Simulation summary

Formula  Symmetry  Functional  Shear modulus [GPa]  Young's modulus [GPa]
SbAsS$_{3}$  P-1, No. 2  r²SCAN  5  14
MnPd$_{8}$  P-1, No. 2  r²SCAN  59  158